Simulation summary

Y₂PdGe in #11
functional: LDA
calculated band gap: 0.00 eV

HfZr₂Ga₂ (100) surface in #127, slab thickness = 7.2 Å
functional: HSE06
work function: 3.86 eV

cerium mononitride (110) surface in #225, slab thickness = 8.8 Å
functional: r2SCAN
work function: 2.15 eV

LaCoZn in #189
functional: PBEsol
bulk modulus: 83 GPa